| Crystal | Symmetry | Theory | Remark | Result | expt. |
|---|---|---|---|---|---|
| Ca₂P₂S₆ | P2₁/c, No. 14 | an independent-particle absorption spectrum (r2SCAN, shifted to HSE06's gap) | - | double refraction for 589 nm light 0.070; n(589 nm) 2.36; theoretical energy of the absorption threshold above the fundamental gap 0.13 eV | - |
| CdGeS3 | I-42d | an independent-particle absorption spectrum (r2SCAN, shifted to HSE06's gap) | - | double refraction for 589 nm light 0.073; n(589 nm) 2.42; theoretical energy of the absorption threshold above the fundamental gap 0.12 eV | - |
| Sr₂Sb₂O₂S₃ | C2/m, No. 12 | an independent-particle absorption spectrum (r2SCAN+rVV10, shifted to HSE06's gap) | - | double refraction for 589 nm light 1.755; n(589 nm) 3.43; theoretical energy of the absorption threshold above the fundamental gap 0.15 eV | - |
| LiSbS2 | P21/m | an independent-particle absorption spectrum (r2SCAN+rVV10, shifted to HSE06's gap) | - | double refraction for 589 nm light 0.734; n(589 nm) 2.99; theoretical energy of the absorption threshold above the fundamental gap 0.04 eV | - |
| SrAl₂Te₄ | I422, No. 97 | an independent-particle absorption spectrum (r2SCAN+rVV10, shifted to HSE06's gap) | - | double refraction for 589 nm light 0.258; n(589 nm) 2.82; theoretical energy of the absorption threshold above the fundamental gap 0.95 eV | - |
| Cs2CdTiSe4 | C2/c | an independent-particle absorption spectrum (r2SCAN, shifted to HSE06's gap) | - | double refraction for 589 nm light 0.104; n(589 nm) 2.41; theoretical energy of the absorption threshold above the fundamental gap 0.30 eV | - |
| tin sesquioxide (Sn₂O₃) | P2₁/c, No. 14 | an independent-particle absorption spectrum (r2SCAN, shifted to HSE06's gap) | - | double refraction for 589 nm light 0.092; n(589 nm) 2.33; theoretical energy of the absorption threshold above the fundamental gap 0.23 eV | - |
| Sn₂Nb₂O₇ | I4₁, No. 80 | an independent-particle absorption spectrum (r2SCAN, shifted to HSE06's gap) | - | double refraction for 589 nm light 0.026; n(589 nm) 3.10; theoretical energy of the absorption threshold above the fundamental gap 0.02 eV | - |
| Cs₃P₇ | P4₁, No. 76 | an independent-particle absorption spectrum (r2SCAN, shifted to HSE06's gap) | - | double refraction for 589 nm light 0.014; n(589 nm) 2.39; theoretical energy of the absorption threshold above the fundamental gap 0.06 eV | - |
| ThTiBr₄Cl₄ | C2, No. 5 | an independent-particle absorption spectrum (r2SCAN+rVV10, shifted to HSE06's gap) | - | double refraction for 589 nm light 0.085; n(589 nm) 2.08; theoretical energy of the absorption threshold above the fundamental gap 0.11 eV | - |
| K₃PdC₂F | P4/mmm, No. 123 | an independent-particle absorption spectrum (r2SCAN+rVV10, shifted to HSE06's gap) | - | double refraction for 589 nm light 2.298; theoretical energy of the absorption threshold above the fundamental gap 0.25 eV | - |
| RbKBr₆ | P2/m, No. 10 | an independent-particle absorption spectrum (r2SCAN, shifted to HSE06's gap) | - | double refraction for 589 nm light 0.729; n(589 nm) 2.11; theoretical energy of the absorption threshold above the fundamental gap 0.26 eV | - |
| Cd₃W₄Se₈Br₆ | P312, No. 149 | an independent-particle absorption spectrum (r2SCAN+rVV10, shifted to HSE06's gap) | - | double refraction for 589 nm light 0.749; n(589 nm) 3.09; theoretical energy of the absorption threshold above the fundamental gap 0.00 eV | - |
| BaP₂ | P2₁/c, No. 14 | an independent-particle absorption spectrum (r2SCAN+rVV10, shifted to HSE06's gap) | - | double refraction for 589 nm light 0.476; n(589 nm) 3.65; theoretical energy of the absorption threshold above the fundamental gap 0.38 eV | - |
| Hg₂Ge₂O₅ | C2, No. 5 | an independent-particle absorption spectrum (r2SCAN, shifted to HSE06's gap) | - | double refraction for 589 nm light 0.406; n(589 nm) 2.03; theoretical energy of the absorption threshold above the fundamental gap 0.28 eV | - |
| Cd2Cl5(CN) | Cm | an independent-particle absorption spectrum (r2SCAN+rVV10, shifted to HSE06's gap) | - | double refraction for 589 nm light 0.600; n(589 nm) 1.84; theoretical energy of the absorption threshold above the fundamental gap 0.53 eV | - |
| Hg₂Sb₄O₅Br₄ | P2₁/c, No. 14 | an independent-particle absorption spectrum (r2SCAN, shifted to HSE06's gap) | - | double refraction for 589 nm light 0.270; n(589 nm) 2.25; theoretical energy of the absorption threshold above the fundamental gap 0.15 eV | - |
| Cs₂AgI₅ | Pmm2, No. 25 | an independent-particle absorption spectrum (r2SCAN+rVV10, shifted to HSE06's gap) | - | double refraction for 589 nm light 0.270; n(589 nm) 1.56; theoretical energy of the absorption threshold above the fundamental gap 0.05 eV | - |
| SrMg₂N₂ | P3̄m1, No. 164 | an independent-particle absorption spectrum (r2SCAN, shifted to HSE06's gap) | - | double refraction for 589 nm light 0.089; n(589 nm) 2.37; theoretical energy of the absorption threshold above the fundamental gap 0.02 eV | - |
| RbAuCl3 | C2/m | an independent-particle absorption spectrum (r2SCAN+rVV10, shifted to HSE06's gap) | on HSE06's gap | double refraction for 589 nm light 0.723; n(589 nm) 1.43 | - |
| Rb₄Hg₃Sn₃F₁₈ | C2/m, No. 12 | an independent-particle absorption spectrum (r2SCAN+rVV10, shifted to HSE06's gap) | - | double refraction for 589 nm light 0.395; n(589 nm) 1.77; theoretical energy of the absorption threshold above the fundamental gap 0.15 eV | - |
| KSb(PO₄)₂ | R3̄, No. 148 | an independent-particle absorption spectrum (r2SCAN, shifted to HSE06's gap) | - | double refraction for 589 nm light 0.054; n(589 nm) 1.64; theoretical energy of the absorption threshold above the fundamental gap 0.34 eV | - |
| Ag₅Hg₄P₈Cl₅ | C2/m, No. 12 | an independent-particle absorption spectrum (r2SCAN+rVV10, shifted to HSE06's gap) | - | double refraction for 589 nm light 0.348; n(589 nm) 2.95; theoretical energy of the absorption threshold above the fundamental gap 0.57 eV | - |
| Cu₂ZrBr₆ | Cm, No. 8 | an independent-particle absorption spectrum (r2SCAN+rVV10, shifted to HSE06's gap) | - | double refraction for 589 nm light 0.285; n(589 nm) 2.30; theoretical energy of the absorption threshold above the fundamental gap 0.09 eV | - |
| AgSnF7 | Cm | an independent-particle absorption spectrum (r2SCAN, shifted to HSE06's gap) | - | double refraction for 589 nm light 0.326; n(589 nm) 1.76; theoretical energy of the absorption threshold above the fundamental gap 0.35 eV | - |
| Sr₄SbBr₅ | Immm, No. 71 | an independent-particle absorption spectrum (r2SCAN+rVV10, shifted to HSE06's gap) | - | double refraction for 589 nm light 0.491; n(589 nm) 2.31; theoretical energy of the absorption threshold above the fundamental gap 0.02 eV | - |
| CaCdPCl | P3̄m1, No. 164 | an independent-particle absorption spectrum (r2SCAN+rVV10, shifted to HSE06's gap) | - | double refraction for 589 nm light 0.147; n(589 nm) 2.70; theoretical energy of the absorption threshold above the fundamental gap 0.23 eV | - |
| BaSrSbO4 | P1 | an independent-particle absorption spectrum (r2SCAN+rVV10, shifted to HSE06's gap) | - | double refraction for 589 nm light 0.155; n(589 nm) 2.18; theoretical energy of the absorption threshold above the fundamental gap 0.75 eV | - |
| rutile TiO2 | P42/mnm | an independent-particle absorption spectrum (r2SCAN, shifted to HSE06's gap) | - | double refraction for 589 nm light 0.202; n(589 nm) 2.57; theoretical energy of the absorption threshold above the fundamental gap 0.50 eV | size of the birefringence = 0.287 (rutile, mean value), refractive index = 2.76 (rutile, average) |
| InI | Cmcm | an independent-particle absorption spectrum (r2SCAN+rVV10, shifted to HSE06's gap) | - | double refraction for 589 nm light 0.791; n(589 nm) 3.76; theoretical energy of the absorption threshold above the fundamental gap 0.25 eV | - |
| Ge₂ICl₃ | Cm, No. 8 | an independent-particle absorption spectrum (r2SCAN+rVV10, shifted to HSE06's gap) | - | double refraction for 589 nm light 0.568; theoretical energy of the absorption threshold above the fundamental gap 0.00 eV | - |
| phosphorus sesquisulfide (P₄S₃) | R3m, No. 160 | an independent-particle absorption spectrum (r2SCAN+rVV10, shifted to HSE06's gap) | - | double refraction for 589 nm light 0.282; n(589 nm) 2.55; theoretical energy of the absorption threshold above the fundamental gap 0.52 eV | - |